A surface Mo atom (bonded to 10 Mo, and to 2 C and Ru of the adsorbate; 0.1 Å above the adsorbate-free surface's top heavy atom; one of 2 alike) beside intact adsorbed (2,4-dimethylpentadienyl)(ethylcyclopentadienyl)ruthenium on clean Mo(110) surface (coverage 0.89 per nm²) was studied in r²SCAN on r²SCAN+rVV10 geometries (remark: partly dissociated, with a bond stretched by over 18%), where its Bader charge of Mo (ground state) equals 0.39 e, its Bader charge of Mo (with the core hole, counting its charge) equals -0.09 e and its range of the initial-state Mo 3d5/2 shifts over the like atoms (highest less lowest) equals 0.19 eV.